DFT results

An osmium atom occupying an aluminum lattice site (OsAl) in α-Al2O3 (charge 0, spin 1/2, about C3 symmetry, nucleus: Os with 6 O at 2.02 to 2.04 Å, part of the defect and with the most spin) was studied in DD-PBE0 on HSE06 geometries (remark: transition-metal guests' couplings missed their lab check; much of the isotropic part may be the PAW potential's error; the PAW potential made test molecules' isotropic parts too large; the orbital term is left out, and may be large; the isotropic part lacks core polarization), where its isotropic part of the ¹⁸⁹Os hyperfine tensor equals -381 MHz.